DFT results

We ran r2SCAN+rVV10 on zinc-blende ZnSe in #216 and found that its direction-averaged CLTE at room temperature (full QHA with r2SCAN) is 7.5 ×10⁻⁶ K⁻¹ and its r2SCAN phonon-mode CTE compensation ratio −α_neg/α_pos at room temperature is 19 %. In experiments on it, the linear thermal expansion coefficient is 7.7 10⁻⁶/K.

When GdY(PO4)2 in I-4m2 is calculated with r²SCAN, the direction-averaged CLTE at room temperature (full QHA with r2SCAN) is 4.2 ×10⁻⁶ K⁻¹, the percentage of the positive CTE contribution offset by negative-Grüneisen modes at room temperature (r2SCAN) is 14 % and the absolute deviation from 5 × 10⁻⁶/K of the average CLTE between 300 and 1000 K, calculated with r²SCAN is 0.2 ×10⁻⁶ K⁻¹.

We ran r2SCAN, fully quasi-harmonic on KLaO2 in #166 and found that its direction-averaged CLTE at room temperature (full QHA with r2SCAN) is 16.1 ×10⁻⁶ K⁻¹.

When SrHCl in #129 is calculated with r2SCAN, fully quasi-harmonic, the direction-averaged CLTE at room temperature (full QHA with r2SCAN) is 23.8 ×10⁻⁶ K⁻¹.

We ran r²SCAN on Ca3MgSi2O8 in P21/c and found that its direction-averaged CLTE at room temperature (full QHA with r2SCAN) is 10.8 ×10⁻⁶ K⁻¹ and its percentage of the positive CTE contribution offset by negative-Grüneisen modes at room temperature (r2SCAN) is 1 %. When Ca3MgSi2O8 (P21/c) is measured, the linear thermal expansion coefficient is 13.4 10⁻⁶/K (merwinite, 273 to 1473 K).

We ran r²SCAN on LiPd2Ga3 in #164 and found that its direction-averaged CLTE at room temperature (full QHA with r2SCAN) is 23.8 ×10⁻⁶ K⁻¹ and its r2SCAN phonon-mode CTE compensation ratio −α_neg/α_pos at room temperature is 0.0 %.

We ran r²SCAN on BaTb2MgO5 in #71 and found that its direction-averaged CLTE at room temperature (full QHA with r2SCAN) is 13.1 ×10⁻⁶ K⁻¹ and its percentage of the positive CTE contribution offset by negative-Grüneisen modes at room temperature (r2SCAN) is 0.0 %.